We ran r²SCANh on Zn8HfSn15O40 (space group Cm) and found that its net moment is 0.0 μB per atom.

We ran r2SCAN on LiMoS2 (space group P-1, no. 2) and found that its net moment is 0.0 μB per atom.

We ran LAK on Nb2Be3Si (space group Fmmm, no. 69) and found that its net moment is 0.0 μB per atom.

We ran r2SCAN on Y15VSe16S16 (space group P1) (remark: the magnetic order is undecided) and found that its net moment is 0.0 μB per atom.